According to BEEF-vdW, a neutral Au-on-La antisite in La2Au3Zn6 in P31m (33-atom cell, from the pure elements) (remark: doubtful: it includes the strain energy of another functional's geometry) has a formation energy of 1.8 eV.

At the r²SCAN+SOC level, a Va(Au)⁰ center (10-fold site) in CaScAu4Al2 in R-3m (32-atom cell, μi = μi(pure element)) (remark: doubtful: it includes the strain energy of another functional's geometry) shows a formation energy of 0.7 eV.

At the r²SCAN level, a Va(Al)⁰ center (site 3 of 3) in Rh4PtAl5 in P4/mmm (40-atom cell, μi = μi(pure element)) shows a formation energy of 2.7 eV.

According to PET-OMAD-S (machine-learned potential), an Au(Y)⁰ center in Mg3Y3Au2Ga in P-62m (27-atom cell, μi = μi(pure element)) has a formation energy of 1.1 eV.

According to MACE-MPA-0 (machine-learned potential), a Va(Ag)⁰ center in Ca2AuAg in Fm-3m (32-atom cell, μi = μi(pure element)) has a formation energy of 0.6 eV.

At the WC level, a Va(Pd)⁰ center in SrCa2Pd2 in P4/mbm (30-atom cell, μi = μi(pure element)) (remark: doubtful: it includes the strain energy of another functional's geometry) shows a formation energy of 1.5 eV.

At the r²SCAN level, a neutral Al-on-Hf antisite in Hf2IrAl3 in R-3m (24-atom cell, from the pure elements) shows a formation energy of 1.3 eV.

At the MS0 level, a Va(Te)⁰ center (site 5 of 5) in Bi3SbSTe5 in Cm (30-atom cell, μi = μi(pure element)) (remark: doubtful: it includes the strain energy of another functional's geometry) shows a formation energy of 1.8 eV.

At the r²SCAN level, a neutral O vacancy (site 1 of 3) in Mn3TeO8 in C2/m (36-atom cell, from the pure elements) (remark: not the ground state) shows a formation energy of 3.2 eV.

At the GGA-PBEsol level, a neutral Ti vacancy (site 2 of 3) in Ti3Mo2Al2C3 in R3m (40-atom cell, from the pure elements) shows a formation energy of 5.3 eV.

According to SevenNet-0 (machine-learned potential), a Va(V)⁰ center (site 2 of 2) in V2WTa2C5 in R3m (40-atom cell, μi = μi(pure element)) (remark: doubtful: the cells may differ in a second way, such as a distortion that only some of them made, so their differences needn't come from the stated change) has a formation energy of 3.7 eV.

According to PET-OMat-S (machine-learned potential), a Va(Pt)⁰ center in TaRu2Pt in P4/mmm (32-atom cell, μi = μi(pure element)) has a formation energy of 3.7 eV.

According to TM, a Mg(Ga)⁰ center in MgLaGa2Al in I-4m2 (25-atom cell, μi = μi(pure element)) (remark: doubtful: it includes the strain energy of another functional's geometry) has a formation energy of 1.0 eV.

According to r²SCAN+rVV10, an Ir(Mn)⁰ center in IrMnO4 in I41md (24-atom cell, μi = μi(pure element)) has a formation energy of 3.6 eV.

According to SevenNet-0 (machine-learned potential), a neutral Se vacancy in CaLaAsSe in R3m (28-atom cell, from the pure elements) has a formation energy of 3.6 eV.

According to HSE, a Va(Ge)⁰ center (next to 2 Si and 2 Sn) in Sn5Ge2Si5 in P1 (24-atom cell, μi = μi(pure element)) (remark: doubtful: it includes the strain energy of another functional's geometry) has a formation energy of 2.6 eV.

According to HSE, a Va(Nb)⁰ center in Ta4Nb2C3 in P31m (27-atom cell, μi = μi(pure element)) (remark: doubtful: it includes the strain energy of another functional's geometry) has a formation energy of 5.6 eV.

According to r²SCAN-L, a neutral Pd vacancy (12-fold site) in Pd5HgSe in P4/mmm (28-atom cell, from the pure elements) (remark: doubtful: it includes the strain energy of another functional's geometry) has a formation energy of 1.0 eV.

According to SevenNet-0 (machine-learned potential), a Va(Pt)⁰ center in ScPtPd2 in P4/mmm (32-atom cell, μi = μi(pure element)) has a formation energy of 1.9 eV.

According to PET-MAD-S 1.6 (machine-learned potential), a Va(Si)⁰ center (site 3 of 3) in ordered Ge0.4Si0.6 in I-4m2 (supercell of 30 atoms, under germanium-rich conditions) has a formation energy of 3.4 eV.

At the r²SCAN level, a neutral P-on-Ga antisite (next to 3 As and 1 P) in In2GaPAs2 in P3m1 (48-atom cell, from the pure elements) (remark: doubtful) shows a formation energy of 2.2 eV.

At the PET-MAD-S 1.6 (machine-learned potential) level, a Si(Ge)⁰ center in ordered Ge0.25Si0.75 in Pmmn (supercell of 32 atoms, under silicon-rich conditions) shows a formation energy of 0.0 eV.

According to LDA, a Nb(i)⁰ center in NbMoSe4 in R3m (24-atom cell, μi = μi(pure element)) (remark: doubtful: it includes the strain energy of another functional's geometry) has a formation energy of 0.1 eV.

At the PET-OMat-S (machine-learned potential) level, a Va(Al)⁰ center (site 3 of 3) in Al5N4P in I-4m2 (50-atom cell, μi = μi(pure element)) shows a formation energy of 5.2 eV.